Calculations on BaPH (R3m, No. 160) with HSE06 with spin-orbit coupling yield a share of the conduction edge's spins on one axis in HSE06 of 94 %, a spin splitting at the conduction edge in HSE06 of 1 meV, a band gap with spin-orbit coupling in HSE06 of 1.45 eV, a spin splitting at the valence edge in HSE06 of 0.000 meV, a Rashba coefficient of the conduction edge in HSE06 of 0.10 eV Å and a Rashba coefficient of the valence edge in HSE06 of 0.00 eV Å.

Calculations on KBi3O4I2 (Cm, No. 8) with HSE06 with spin-orbit coupling yield a share of the conduction edge's spins on one axis in HSE06 of 57 %, a spin splitting at the conduction edge in HSE06 of 384 meV, a band gap with spin-orbit coupling in HSE06 of 2.11 eV, a share of the valence edge's spins on one axis in HSE06 of 98 %, a spin splitting at the valence edge in HSE06 of 8 meV and a Rashba coefficient of the conduction edge in HSE06 of 1.84 eV Å.

Calculations on TlCdAsTe3 (R3m, No. 160) with HSE06 with spin-orbit coupling yield a share of the conduction edge's spins on one axis in HSE06 of 50 %, a spin splitting at the conduction edge in HSE06 of 54 meV, a band gap with spin-orbit coupling in HSE06 of 0.28 eV, a spin splitting at the valence edge in HSE06 of 115 meV, a Rashba coefficient of the conduction edge in HSE06 of 1.51 eV Å and an overall share of the conduction edge's spins on one axis in HSE06 of 50 %.

With HSE06 with spin-orbit coupling, we obtain for ordered BiIn0.5Al0.5Se3 (P3m1, No. 156) a share of the conduction edge's spins on one axis in HSE06 of 50 %, a spin splitting at the conduction edge in HSE06 of 75 meV, a band gap with spin-orbit coupling in HSE06 of 0.67 eV, a spin splitting at the valence edge in HSE06 of 118 meV, a Rashba coefficient of the conduction edge in HSE06 of 1.16 eV Å and an overall share of the conduction edge's spins on one axis in HSE06 of 50 %.